DFT results

crystal & space group & system & theory & remark & defect–dislocation interaction energy at E$_{F}$ = E$_{g}$/2 above the VBM, attraction counted as positive, charge 0 at the core and +1 in bulk [eV] \\
\hline
SiC & P63mc & N on Si's site at the Si core of the basal 90° Shockley partial, 4H polytype, Burgers vector 1/3⟨1-100⟩, line along ⟨11-20⟩, glide plane (0001), core structure: glide set, with the double-period reconstruction, one defect per 12.3 Å of line & dielectric-dependent r²SCAN hybrid on r²SCAN geometries & the same calculation in r2SCAN missed its lab check in Si & 3.46 \\